First-principles data

Compound  System  Theory  Remark  Result
Ru at the Σ13 (510)[001] symmetric tilt grain boundary in fcc Cu  substituting for Cu, 3.07 solute atoms per nm²  r2SCAN  -  shortest Ru-Cu distance 2.61 Å; Bader charge of the Ru solute 0.01 e; expansion normal to the boundary, relative to the clean one -0.04 Å
Al₂SiO₅ with an amorphous structure  one Ne atom, at one cell's bottleneck, in a ring of 3 Al, 3 Si and 6 O atoms, centred 1.65 Å from the nearest atom of the undisturbed glass, closest contact Ne to O 2.29 Å  r2SCAN on r2SCAN+rVV10 geometries  not checked against measurements; a learned potential made the glass; bonds of the glass change  barrier to permeation (highest point of the easiest path through the glass, relative to the free gas) 1.12 eV; barrier to diffusion (highest point of the easiest path through the glass, relative to the lowest site) 1.17 eV
amorphous InZnO_x (In/Zn = 2/1)  Zn atom (bonded to 4 O at 1.94 to 2.07 Å), defect-free, melt-quenched sample 3  r2SCAN  such values missed their lab check; a learned potential made the glass  quadrupole coupling C_Q of ⁶⁷Zn 9.5 MHz; field-gradient asymmetry η 0.87
Al on Si's site with added H near the interface of nitrided SiO2 on the polar faces of 4H-SiC  d = 0.5 Å into 4H-SiC, interface 1, 4H-SiC (0001) (Si face)/nitrided SiO₂  HSE06  one site in one model; its depth differs with its charge; not checked against measurements  binding energy (positive if bound) relative to a free H atom (charge 0 before and after) 4.46 eV; binding energy (positive if bound) relative to a free H atom (Fermi level at the VBM of 4H-SiC) 4.46 eV; binding energy (positive if bound) relative to a free H atom (Fermi level at mid-gap of 4H-SiC) 3.09 eV